Computed values

Ca3Bi3As2PSe2S in P1 by GLLB-SC -> m_h* (harmonic average over directions) 0.512 mₑ